Computed values

PET-OMat-S (machine-learned potential) gives hexagonal Zr3Al3C5 [No. 194] (-2.4% biaxial strain in the (11-20) plane) a total energy per atom referenced to zero strain of 18.88 meV per atom and a mean in-plane stress (negative in compression) of -10.60 GPa.
PBE+D3(BJ) predicts that HfMoS4 [Pm] has a formation energy of -1.1 eV/atom.